Computed values

| Formula | Symmetry | Theory | E_form [eV/atom] |
|---|---|---|---|
| hexagonal TiTaSi2 | P-6m2, No. 187 | GGA-PBEsol | -0.46 |